Simulation summary

| formula | symmetry | case | functional | remark | result |
|---|---|---|---|---|---|
| (101)-oriented alpha-cristobalite SiO2 with 4.9 surface NH2 sites per nm² | - | band of the C-C stretch of CH3 bonded to C (mixed with the N-C stretch of CH3 bonded to N; 2 modes per cell) at the reacting site after the step N-H* + Hf(NEtMe)4 → N-Hf(NEtMe)3* + HNEtMe, 1.6 nm² cell | r²SCAN+rVV10 | not checked against measurements; one of several forms of this termination; the product may have lower forms | IR intensity per cell with the field normal to the surface 25 km/mol |
| aqueous cleavage of the Ge-H bond of GeH(GeH3)2-H (a cluster model of germanium) by HF with acetic acid | - | 3 further explicit waters, etchant at 1 mol/L, its parts already together, direct path with no adduct | PBE0-D3(BJ)/SMD//B3LYP-D4 | this method missed its lab check; the change with temperature is unreliable; ωB97M-V's barriers for Ge and SiGe are far above those from measured etch rates | log10(k_Eyring/s⁻¹) per bond at 80 °C with 1 mol/L pre-associated etchant -7.9 |
| gaseous tBuCHO | - | name: 2,2-dimethylpropanal | ωB97X-D3(BJ) | - | lowest sum of Hirshfeld atomic charges over one CH3 group 0.02 e; max. signed Hirshfeld charge on one CH3 group 0.03 e; Hirshfeld charge of the C atom with no attached H -0.02 e; sum of Hirshfeld atomic charges in the CH group 0.18 e; O Hirshfeld charge -0.24 e |
| tantalum disilicide | No. 180 | dissolved Cu, rich limits set by the pure elements or spontaneous vacancies, ignoring other compounds | optB86b-vdW on r²SCAN geometries | not checked against measurements | equilibrium Ea for interstitial diffusion from the ground-state site, Ta-rich 4.00 eV; equilibrium Ea for interstitial diffusion from the ground-state site, Si-rich 3.32 eV |
| dimolybdenum nitride | No. 141 | Ru(i) defect | optB86b-vdW on r²SCAN geometries | not checked against measurements; the host's order may not be its lowest; the perfect host can distort, which makes this less sure; a lower, rearranged form of the interstitial may be missing; a lower, disordered structure isn't counted | heat of solution of Ru from bulk ruthenium 4.92 eV |
| wurtzite AlN doped with 33.3% Y on the cation sites | - | (0001) film at -1% biaxial strain, one quasi-random Al32Y16N48 cell, single domain | DFT-r2SCAN | the same calculation in r2SCAN+rVV10 missed its lab check | piezoelectric modulus d33,f of a laterally clamped film along the surface normal 7.69 pm/V |
| the aqueous conversion of [WO2F2(OH)2]²⁻ (distorted octahedral, singlet) to [WO3F2]²⁻ (trigonal bipyramidal, singlet) | - | balanced by liquid water | PBE0-D3(BJ)/SMD//B3LYP-D4 with no outer waters | not checked against measurements | standard ΔG at 25 °C 3.3 kJ mol⁻¹ |
| IrBaP | No. 198 | r2SCAN structure | r²SCAN+SOC | - | ρ₀ × λ, isotropic constant electron mean free path 41.0 ×10⁻¹⁶ Ω m² |
| gas-phase reaction SnH2F2 → SnHF2 + H | - | - | a collision-limit estimate on r²SCAN-D4//PBE0-D3(BJ) | not checked against measurements | upper bound on log10(k∞/s⁻¹) at 200 °C -15.0; upper bound on log10(k∞/s⁻¹) at 300 °C -9.4; upper bound on log10(k∞/s⁻¹) at 400 °C -5.5 |
| SiI4* dissociation to SiI3* + I* on the NiSi(111) surface exposing both Ni and Si | - | - | harmonic transition-state theory on optB88-vdW//rev-vdW-DF2 | the same calculation in rev-vdW-DF2 missed its lab check on barriers; the saddle is mainly another motion than the bond's breaking | lg(k_fwd/s⁻¹) at 200 °C 12.3; lg(k_fwd/s⁻¹) at 300 °C 12.4; lg(k_fwd/s⁻¹) at 400 °C 12.4; log10 of the reverse rate constant in s⁻¹ at 300 °C, per site at unit coverages -4.3; log10 of the probability of reaction per surface impingement from the gas at 300 °C 0.0 |
| Zn2SnO4 | P4122 | Ca on Sn's site | r²SCAN with HSE06 band edges | - | ZPL energy for hole capture by the -2 charge state 1.67 eV; reorganization energy for hole capture by the q = -2 defect 0.35 eV; average phonon energy for hole capture in charge state -2 55 meV; lower-bound estimate of the Huang–Rhys parameter S for hole trapping in charge state -2 6.4; classical NMP hole-capture barrier (initial charge state -2) 1.24 eV; full width at half maximum of the emission band at room temperature for hole capture at charge -2 0.37 eV |
| Hf0.5Zr0.5O2 (polar orthorhombic Pca2₁) doped with Al on 6.25% of the cation sublattice and charge-balanced by vacancies on 1.56% of O sites | - | clamped to the polar phase's (111) plane at +1% biaxial strain, in its own lowest orientation, one quasi-random Hf15Zr15Al2O63 cell | DFT (LDA) | not checked against measurements | relative energy (polar Pca2_1 film = 0) 0.0 meV per formula unit |